Calculated properties

[RPBE] PH3 adsorbed on bare cubic TaN(100), distorted, coverage 0.65 per nm², intact (remark: the thin slab distorts; the surface is metastable, as it has a lower form): shortest interfacial P-Ta bond, adsorbate P to substrate Ta = 2.63 Å
[rev-vdW-DF2] PH3 adsorbed on bare Ta(110), coverage 0.81 per nm², reacted: split into P (on Ta) and 3 × H (on Ta), 3 P-H bonds opened: shortest interfacial P-Ta bond, adsorbate P to substrate Ta = 2.45 Å